DFT results

- AlHMe2 adsorbed on a free monolayer of MoS2, non-dissociative adsorption, θ = 0.72 nm⁻²: r²SCAN+rVV10 in VASP (remark: not checked against measurements; counts from the monomer, though the vapour can be largely dimers) adsorbate binding energy E_b (more negative = stronger binding) -0.59 eV
- O-vacancy defect near the interface of an amorphous ZrO2 film on amorphous SiO2, a-SiO2 side, 3.1 Å from interface 1, site with 2 Si nearest neighbors: HSE06 (remark: one site in one model; this method missed its lab check) (+2/0) charge transition level above the VBM of amorphous ZrO2 2.85 eV, energy from the +2/0 transition level up to the amorphous ZrO2 CBM 2.21 eV, (+2/0) charge transition level above the VBM of amorphous SiO2 3.61 eV, energy from the +2/0 transition level up to the amorphous SiO2 CBM 3.87 eV
- iron-doped tetragonal Hf0.5Zr0.5O2 (space group P42/nmc) with Fe on 18.8% of its cation sites and compensating vacancies on 4.69% of its O sites, zero stress, one Hf13Zr13Fe6O61 special quasirandom structure (SQS): LDA (remark: not checked against measurements; the tetragonal cell is distorted, and is tetragonal only on average) calculated bandgap energy (counting any defect levels) 0.2 eV
- a-HfO2 slab with 6.7 surface OH per nm², reaction O-H* + HfI4 → O-HfI3* + HI at a full inhibitor layer of acetylacetone (enol) (bound by Hacac + OH* → C5H7O2* + H2O; 3.3 per nm²), A = 1.19 nm², P = 10 Pa: transition-state theory on optB88-vdW//r²SCAN+rVV10 (remark: not checked against measurements; a surface atom is drawn up, over an unknown barrier; one patch of a glass that a learned potential made; with estimated vibrations) Arrhenius activation energy for product desorption into the gas phase at 250 °C 0.44 eV, decadic logarithm of the rate constant for release of the gaseous product from the surface in s⁻¹ at 250 °C 11.3
- O interstitial in amorphous Ga-Zn-O (Ga:Zn = 5:1), at a site where it rests at charge 0 as a peroxide ion, with O bonded to Ga at 1.94 Å, Ga at 2.27 Å, and O bonded to Ga at 1.92 Å, Zn at 2.25 Å, Ga at 2.32 Å: r2SCAN (remark: a learned potential made the glass; not checked against measurements, and a related check on crystals missed; the RPA puts such levels lower in energy; one site in one model) transition level (2-/0) below E_c 1.59 eV
- ZnInGaO4 (space group R3m), Sr on Ga's site, in the growth that favours it most, with chemical potentials relative to the elements of -5.3 eV for Sr and -3.76 eV for Ga: r²SCAN with HSE06 band edges + a polaron self-interaction correction (remark: not converged with the cell's size; not checked against measurements) formation energy at the VBM for charge state 0 3.29 eV
- [Ru(H2O)6]³⁺(aq) + C6H4NO2⁻(aq) ⇌ [Ru(C6H4NO2)(H2O)4]²⁺(aq) + 2 H2O, ligand, in any protonation state: picolinate: ωB97M-V/SMD//B3LYP-D4 with 12 explicit outer waters (remark: this method missed its lab check; the method's mean absolute error on like measurements is 1.8 log units) decadic logarithm of the complexation constant at 25 °C 14.3, standard-state reaction Gibbs free energy (25 °C) -81.6 kJ mol⁻¹
- gaseous GaBr3(thf)⁺, doublet, cation of: tribromo(tetrahydrofuran)gallium: ωB97X-D3(BJ) maximum Hirshfeld N_α − N_β on one Br atom 0.49, Hirshfeld spin population on the tetrahydrofuran ligand 0.00
- β-Si3N4(0001) with 6.0 NH2 and 6.0 NH per nm², band of the C-C stretch of CH bonded to two C and Hf (mixed with the bend of CH bonded to two C and Hf; C-C stretch of CH3 bonded to C; the 3rd highest in wavenumber of 3 such; one mode per cell) at the reacting site after the step N-H* + Hf(MeCp)2Me(OMe) → N-Hf(MeCp)2(OMe)* + CH4, 1.5 nm² cell: r²SCAN+rVV10 (remark: the product may have lower forms) avg. bond length (stretching bonds) 1.416 angstrom, Cartesian spring constant between the bonded atoms along the internuclear axis 29.0 eV/Å², contribution of the assigned motion to the band 39 %
- solid ZrF4 (space group C2/c), etch reaction ZrF4(s) + 4 HCl(g) → ZrCl4(g) + 4 HF(g): RPBE//r²SCAN+rVV10 (remark: only r2SCAN+rVV10 has a lab check's verdict) overall reaction energy per atom removed 1.34 eV
- reaction Rh(EtCp)* + H* → Rh* + EtCpH* on Rh(211), EtCpH: 1-ethylcyclopentadiene: harmonic transition-state theory on RPBE//rev-vdW-DF2 (remark: the saddle is only one stage's, and another may be higher; DFT didn't follow the whole path; the saddle is mainly another motion than the bond's breaking) log10 of the site-normalized forward rate constant in s⁻¹ at unit coverages, 200 °C -0.7, log10 of the site-normalized forward rate constant in s⁻¹ at unit coverages, 300 °C 1.5, log10 of the site-normalized forward rate constant in s⁻¹ at unit coverages, 400 °C 3.1, log10 of the reverse rate coefficient in s⁻¹ per surface site at 300 °C, for unit coverages of the reacting species 5.9
- surface reaction TaF4(a) → TaF3(a) + F(a) on the N termination of ε-TaN(10-11): r²SCAN+rVV10//rev-vdW-DF2 (remark: the same calculation in rev-vdW-DF2 missed its lab check) activation energy (E_a) relative to the adsorbed reactant state 0.51 eV